Simulation summary

GGA-PBEsol gives trigonal Li2C2N2TeSe (No. 156) an E_f of -0.12 eV/atom.
PET-OMat-S (machine-learned potential) predicts that RuP (Pnma) (at 12 GPa) has a volume of 12.9 Å3/atom.
TASK gives Ag2HgSiSTe3 (Cm) (remark: doubtful) an electron band mass of 0.23 m0.
GAM predicts that trigonal LaYCu2O4 (No. 164) has a volume of 17.5 Å3/atom.
r²SCAN predicts that an isolated sheet of ferrous chloride (remark: doubtful: this method may have relaxed the cell to another structure than the given one) has a net spin moment of 1.33 Bohr magnetons per atom.
MACE-MPA-0 (machine-learned potential) gives trigonal VTi2Si2C5 (No. 156) an E_f of -0.09 eV/atom.
Measurements on unstrained TiS3 (P21/m) find a band gap of 1.3 eV. r2SCAN50 gives monoclinic titanium trisulfide (No. 11) (+3% [010]/[001] shear strain) a calculated energy gap of 3.51 eV.
r2SCAN+D3(BJ)-ATM gives C6H4Br2O2S (Pc) (-2% biaxial strain in the (001) plane) a hole effective mass (harmonic mean over directions) of 4.282 m0, a ΔE vs. the undeformed cell of 0.676 meV atom⁻¹ and an average in-plane normal stress (+ tensile, − compressive) of -0.417 GPa.
GGA-PBEsol gives cubic Cs3SF (No. 221) a second-order elastic constant C44 of 6.07 GPa, a median optical transition energy of 5.591 eV, a polycrystalline Poisson's ratio ν (Hill average) of 0.298, a longitudinal wave velocity of the polycrystalline aggregate of 2.804 km s⁻¹, a speed of sound (shear waves, polycrystal) of 1.505 km s⁻¹ and a Debye temperature from elastic wave velocities of 153.3 K.
r²SCAN gives kesterite copper zinc silicon sulfide (No. 82) (fixed Cu2ZnGeS4 cell) a Debye temperature from elastic wave velocities of 392.6 K.
GGA-PBEsol predicts that monoclinic Hf3Zr2CrN6 (No. 10) (+2% axial strain in the [100] direction) has a spin polarization near the Fermi level of -6.14 % and a uniaxial normal stress (compression negative) of 6.312 GPa.
HSE predicts that monoclinic NaLaZr2O6 (No. 15) has a crystallographic density Dx of 4.296 g cm⁻³, an average nearest-neighbor distance of 2.038 angstrom, a lattice parameter a of 9.980 angstrom, a length of lattice vector b of 11.15 angstrom, a cell parameter along the c axis of 6.788 angstrom and an interaxial angle β in the conventional cell of 115.6 degrees.